Relaxed structures from a DFT study of the aqueous cleavage of the Si-O bond of Si(OH)F2-OSi(OH)3 (a cluster model of SiO2) by H2F3⁻; 3 further explicit waters

They can include metastable forms and fragments. Learned potentials proposed many of the starting structures.

The reactants' complex (5 F, 12 H, 8 O and 2 Si atoms, charge -1, singlet), relaxed in B3LYP-D4 in a continuum of water:
27
pbc="F F F"
O -1.881 -0.308 -0.797
Si -0.631 -1.11 -1.463
O -0.909 -1.192 -3.072
O -0.514 -2.604 -0.847
O 0.748 -0.29 -1.154
Si 2.059 0.599 -1.321
O 2.168 1.861 -0.354
F 2.172 1.071 -2.851
F 3.353 -0.323 -1.132
F 1.091 -2.904 1.199
F 0.202 2.569 1.016
F 1.902 -0.904 1.966
O 0.024 0.643 2.51
O -2.164 -0.581 1.913
O -1.733 2.306 -0.743
H -1.859 0.7 -0.825
H -0.297 -1.701 -3.626
H 0.072 -2.745 -0.06
H 1.378 2.173 0.205
H 0.084 1.475 1.882
H 1.486 -1.949 1.561
H -0.843 0.142 2.295
H 0.803 0.018 2.284
H -2.139 -1.518 2.165
H -2.15 -0.573 0.925
H -1 2.467 -0.093
H -1.42 2.679 -1.581

The products' complex (5 F, 12 H, 8 O and 2 Si atoms, charge -1, singlet), relaxed in B3LYP-D4 in a continuum of water:
27
pbc="F F F"
O -3.14 -2.289 0.085
Si -1.906 -1.208 0.106
O -0.794 -1.517 -1.058
O -2.685 0.178 -0.264
O -1.23 -1.244 1.583
Si 0.134 2.709 0.368
O 0.979 1.656 -0.614
F 1.489 2.909 1.331
F -1.266 2.494 -0.595
F 0.093 4.304 0.039
F -0.722 2.194 1.659
F 2.731 0.197 0.079
O -0.033 0.485 -2.728
O 1.23 -0.494 2.36
O 1.689 -2.314 -0.568
H -2.95 -3.202 0.347
H 0.113 -1.866 -0.821
H -2.179 1.004 -0.404
H 1.639 -1.233 2.836
H 1.995 0.868 -0.233
H -0.302 -0.944 1.78
H -0.796 0.93 -3.127
H 1.775 -2.852 0.234
H 1.854 -0.283 1.639
H -0.408 -0.288 -2.238
H 0.537 1.281 -1.439
H 2.152 -1.477 -0.357

An intermediate (5 F, 12 H, 8 O and 2 Si atoms, charge -1, singlet), relaxed in B3LYP-D4 in a continuum of water:
27
pbc="F F F"
O -0.935 1.353 -2.193
Si -1.182 -0.121 -1.477
O -1.735 -1.101 -2.679
O -2.358 0.14 -0.375
O 0.177 -0.653 -0.806
Si 0.797 -2.197 -0.355
O 0.291 -1.794 1.456
F 2.309 -1.466 -0.002
F -0.732 -2.926 -0.584
F 1.302 -2.623 -1.9
F 1.372 -3.643 0.31
F -1.292 0.081 1.997
O 0.235 1.972 1.694
O -0.512 3.348 -0.353
O 2.518 0.991 1.043
H -0.293 1.405 -2.918
H -1.705 -2.047 -2.459
H -2.053 0.137 0.57
H -0.7 2.697 -1.073
H -0.376 -1.056 1.661
H 2.431 0.084 0.664
H -0.429 1.182 1.841
H 3.101 0.894 1.812
H -1.348 3.818 -0.206
H -0.087 2.523 0.894
H 0.063 -2.569 1.993
H 1.145 1.57 1.445

The reactants' complex (5 F, 12 H, 8 O and 2 Si atoms, charge -1, singlet), relaxed in B3LYP-D4 in a continuum of water:
27
pbc="F F F"
O -1.708 -0.583 -0.901
Si -0.475 -1.542 -1.354
O -0.731 -1.961 -2.912
O -0.392 -2.873 -0.438
O 0.935 -0.712 -1.21
Si 1.99 0.435 -1.548
O 2.647 1.147 -0.281
F 1.291 1.505 -2.521
F 3.179 -0.162 -2.433
F -0.783 2.57 1.29
F 1.254 1.585 1.789
F 0.945 -2.646 1.799
O 0.227 -0.633 2.782
O -2.143 0.074 1.791
O -1.51 2.022 -1.303
H -1.657 0.394 -1.124
H -0.113 -2.572 -3.341
H 0.105 -2.83 0.421
H 2.11 1.331 0.551
H 0.74 0.146 2.443
H 0.15 2.143 1.516
H -0.708 -0.453 2.466
H 0.624 -1.689 2.259
H -2.078 -0.262 0.869
H -1.912 1.018 1.703
H -0.774 2.231 -1.899
H -1.212 2.316 -0.415

An intermediate (5 F, 12 H, 8 O and 2 Si atoms, charge -1, singlet), relaxed in B3LYP-D4 in a continuum of water:
27
pbc="F F F"
O 0.586 0.02 2.782
Si 0.913 -1.095 1.634
O -0.44 -1.805 1.05
O 1.803 -2.226 2.414
O 1.742 -0.375 0.429
Si 2.172 -0.675 -1.137
O 0.971 -0.809 -2.314
F 2.237 1.003 -1.471
F 2.167 -2.369 -0.916
F 3.765 -0.762 -1.51
F -2.268 -0.125 0.079
F -4.587 -0.696 0.186
O -1.07 1.822 1.53
O -1.112 0.73 -1.972
O 0.121 2.632 -0.839
H -3.625 -0.461 0.14
H -1.63 0.331 -1.188
H 2.222 -2.917 1.881
H 0.68 -1.722 -2.466
H 0.002 0.757 2.48
H 0.998 2.199 -0.899
H -1.14 -1.227 0.664
H -1.672 1.193 1.069
H -0.337 0.103 -2.166
H -0.661 1.583 -1.574
H -1.642 2.424 2.031
H -0.196 2.469 0.082

An intermediate (5 F, 12 H, 8 O and 2 Si atoms, charge -1, singlet), relaxed in B3LYP-D4 in a continuum of water:
27
pbc="F F F"
O -3.365 -0.679 -1.26
Si -1.915 -0.925 -0.533
O -1.375 -2.392 -1.008
O -2.212 -0.849 1.064
O -0.804 0.213 -0.894
Si -0.014 0.877 -2.173
O 1.236 1.45 -1.016
F -0.318 2.418 -2.622
F -1.153 0.316 -3.289
F 1.164 0.105 -3.005
F 1.268 -2.695 -0.806
F 0.501 2.67 0.91
O -0.732 0.879 2.513
O 2.248 -0.802 0.226
O 1.403 -0.823 2.754
H -3.39 -0.754 -2.226
H -0.407 -2.563 -0.928
H -1.701 -0.197 1.608
H 1.952 -0.778 1.182
H 0.823 2.151 0.069
H 1.709 -1.829 -0.342
H -0.346 1.601 1.965
H 0.637 -0.198 2.777
H 1.909 0.028 -0.193
H -1.144 1.311 3.277
H 1.978 1.924 -1.422
H 2.05 -0.456 3.376

An intermediate (5 F, 12 H, 8 O and 2 Si atoms, charge -1, singlet), relaxed in B3LYP-D4 in a continuum of water:
27
pbc="F F F"
O 3.022 0.601 0.539
Si 1.656 -0.216 0.223
O 1.896 -1.048 -1.167
O 1.367 -1.23 1.475
O 0.416 0.814 0.047
Si -0.849 1.81 -0.053
O -2.043 0.453 -0.381
F -1.72 2.098 1.291
F -1.269 2.375 -1.521
F 0.041 3.222 0.227
F -0.473 -3.099 0.77
F -0.054 -2.921 -1.47
O -2.363 -1.322 1.472
O -1.603 -0.974 -2.501
O 2.719 3.25 0.871
H -0.286 -3.043 -0.36
H -1.036 -1.716 -2.184
H 0.709 -1.946 1.334
H -1.878 -0.081 -1.231
H 2.956 1.582 0.687
H 2.825 3.527 1.794
H 1.249 -1.753 -1.386
H -1.694 -2.017 1.268
H -2.173 -0.223 0.369
H -1.06 -0.498 -3.149
H -2.116 -0.979 2.345
H 1.76 3.336 0.689

An intermediate (5 F, 12 H, 8 O and 2 Si atoms, charge -1, singlet), relaxed in B3LYP-D4 in a continuum of water:
27
pbc="F F F"
O -2.031 1.566 -0.71
Si -1.5 0.022 -0.868
O -1.493 -0.332 -2.464
O -2.627 -0.834 -0.028
O -0.022 -0.178 -0.23
Si 0.85 -1.459 0.549
O -0.082 -0.989 2.172
F 2.068 -0.373 0.97
F -0.422 -2.55 0.225
F 1.678 -1.938 -0.854
F 1.591 -2.651 1.489
F -0.703 1.475 2.681
O 0.242 3.257 1.435
O 0.345 -2.173 -3.206
O 1.356 2.125 -0.659
H -1.672 2.236 -1.31
H -0.849 -1.021 -2.778
H -2.29 -1.689 0.288
H 0.878 -2.185 -2.382
H -0.287 -0.026 2.334
H 0.984 1.22 -0.511
H 0.909 3.723 1.964
H 2.317 2.025 -0.575
H -0.034 -3.063 -3.272
H -0.264 2.274 2.122
H 0.328 -1.34 2.98
H 0.727 2.88 0.635

An intermediate (5 F, 12 H, 8 O and 2 Si atoms, charge -1, singlet), relaxed in B3LYP-D4 in a continuum of water:
27
pbc="F F F"
O -1.454 1.415 -2.575
Si -1.5 0.01 -1.746
O -1.868 -1.175 -2.805
O -2.586 0.192 -0.566
O 0.02 -0.274 -1.101
Si 0.708 -1.919 -0.432
O 0.486 -1.22 1.257
F 2.218 -1.201 -0.47
F -0.895 -2.431 -0.344
F 0.847 -2.468 -2.007
F 1.297 -3.338 0.223
F -1.596 -0.015 1.767
O -0.84 2.501 1.514
O 2.454 0.464 2.009
O 1.153 1.734 -0.134
H -0.932 1.464 -3.391
H -1.799 -2.085 -2.478
H -2.262 0.091 0.382
H 3.353 0.1 1.97
H -0.401 -0.729 1.483
H 0.532 0.58 -0.722
H -1.571 2.973 1.089
H 1.773 1.378 0.54
H 2.383 0.887 2.88
H -1.176 1.579 1.663
H 1.233 -0.646 1.578
H 0.424 2.131 0.418
